{"formula": "monoclinic NbW2Mo2S10", "sg": "Cm", "case": "atomically thin sheet, layer count 1", "xc": "rVV10", "DOS near E_F (about ±0.2 eV) [states/eV per atom]": 0.289}
{"formula": "RhCo3", "sg": "P4/mmm", "case": "(110) surface, 3.6 Å film", "xc": "DFT-LDA", "DOS near E_F (about ±0.2 eV) [states/eV per atom]": 1.685, "spin polarization near E_F [%]": -42.60, "maximum local spin moment [μB]": 1.760}
{"formula": "tetragonal Ru2NiAl3", "sg": "P4/mmm", "xc": "r2SCAN+rVV10", "DOS near E_F (about ±0.2 eV) [states/eV per atom]": 0.529}
{"formula": "cubic Sc2IrCo", "sg": "Fm-3m", "xc": "optB88-vdW", "DOS near E_F (about ±0.2 eV) [states/eV per atom]": 0.360, "Fermi velocity averaged over the Fermi surface [10⁵ m/s]": 4.679, "spin polarization near E_F [%]": 32.89, "maximum local spin moment [μB]": 0.448}
{"formula": "trigonal Zr3Ta2AlC2", "sg": "P3m1", "case": "(11-20)-oriented surface, t_film = 6.3 Å", "xc": "DFT-LDA", "DOS near E_F (about ±0.2 eV) [states/eV per atom]": 0.741}
{"formula": "IrNiCuAl", "case": "film, in (110) orientation,, t ≈ 8 Å, outermost Al atoms replaced with Pt", "xc": "GGA-PBEsol", "DOS near E_F (about ±0.2 eV) [states/eV per atom]": 1.076}
{"formula": "tetragonal MnCoGa", "sg": "I4mm", "xc": "HSEsol", "DOS near E_F (about ±0.2 eV) [states/eV per atom]": 0.200, "spin polarization near E_F [%]": 19.58, "maximum local spin moment [μB]": 3.747}
{"formula": "tetragonal ScZr2Zn5", "sg": "I4/mmm", "xc": "BEEF-vdW", "DOS near E_F (about ±0.2 eV) [states/eV per atom]": 0.507}
{"formula": "monoclinic V2IrTe6", "sg": "C2/m", "case": "(100)-oriented surface, t_film = 9.6 Å", "xc": "HSEsol", "DOS near E_F (about ±0.2 eV) [states/eV per atom]": 0.323, "spin polarization near E_F [%]": -78.55, "maximum local spin moment [μB]": 2.479}
{"formula": "hexagonal CrMo2CN2", "sg": "P-6m2", "case": "(11-20)-oriented surface, t_film = 5.6 Å", "xc": "r2SCAN+rVV10", "DOS near E_F (about ±0.2 eV) [states/eV per atom]": 0.528}
{"formula": "Tc2P3", "case": "film, in (100) orientation,, t ≈ 10 Å, outermost P atoms replaced with As", "xc": "optB86b-vdW", "DOS near E_F (about ±0.2 eV) [states/eV per atom]": 0.623}
{"formula": "SrCa4Mg", "sg": "P4/mmm", "case": "(110) surface, 8.5 Å film", "xc": "GGA-PBEsol", "DOS near E_F (about ±0.2 eV) [states/eV per atom]": 1.260}
{"formula": "tetragonal LaAg4Al2", "sg": "I4/mmm", "case": "(100)-oriented surface, t_film = 7.0 Å", "xc": "GGA-PBEsol", "remark": "doubtful", "DOS near E_F (about ±0.2 eV) [states/eV per atom]": 0.512}
{"formula": "L21 YAg2In", "case": "(110)-oriented surface, t_film = 7.3 Å", "xc": "r2SCAN meta-GGA", "DOS near E_F (about ±0.2 eV) [states/eV per atom]": 0.585}
{"formula": "Cr2NbMoN4", "sg": "P3m1", "case": "(11-20) surface, 5.6 Å film", "xc": "GGA-PBEsol", "remark": "doubtful", "DOS near E_F (about ±0.2 eV) [states/eV per atom]": 0.658, "spin polarization near E_F [%]": -8.32, "maximum local spin moment [μB]": 1.113}
{"formula": "trigonal Nb3CrAl2C2", "sg": "P3m1", "case": "(11-20)-oriented surface, t_film = 7.6 Å", "xc": "GGA-PBEsol", "DOS near E_F (about ±0.2 eV) [states/eV per atom]": 0.682, "spin polarization near E_F [%]": 2.81, "maximum local spin moment [μB]": 1.457}
{"formula": "orthorhombic CaNiGa2", "sg": "Cmcm", "case": "(110)-oriented surface, t_film = 3.7 Å", "xc": "HSE06 hybrid DFT", "remark": "doubtful", "DOS near E_F (about ±0.2 eV) [states/eV per atom]": 0.451}
{"formula": "AuCu2Zn", "sg": "I-4m2", "case": "(100) surface, 3.8 Å film", "xc": "GGA-PBEsol", "DOS near E_F (about ±0.2 eV) [states/eV per atom]": 0.353}
{"formula": "orthorhombic ZrTi2WN2", "sg": "Amm2", "case": "(010)-oriented surface, t_film = 3.5 Å", "xc": "GGA-PBEsol", "DOS near E_F (about ±0.2 eV) [states/eV per atom]": 1.080}
{"formula": "NbRuNiAl", "sg": "F-43m", "case": "(110) surface, 8.6 Å film", "xc": "SG4", "DOS near E_F (about ±0.2 eV) [states/eV per atom]": 0.763}
{"formula": "RhPt2", "case": "(001) film, about 12 Å thick, with Ir for the outermost Pt", "xc": "MGGAC", "DOS near E_F (about ±0.2 eV) [states/eV per atom]": 1.653}
{"formula": "trigonal HfTiNbN3", "sg": "P3m1", "case": "(11-20)-oriented surface, t_film = 4.6 Å", "xc": "HSE06 hybrid DFT", "DOS near E_F (about ±0.2 eV) [states/eV per atom]": 0.334}
{"formula": "orthorhombic BaMnN3", "sg": "Cmcm", "xc": "r2SCAN meta-GGA", "DOS near E_F (about ±0.2 eV) [states/eV per atom]": 0.431}
{"formula": "monoclinic Pt2NiCu3", "sg": "C2/m", "case": "(100)-oriented surface, t_film = 11.7 Å", "xc": "HSE06 hybrid DFT", "DOS near E_F (about ±0.2 eV) [states/eV per atom]": 0.380}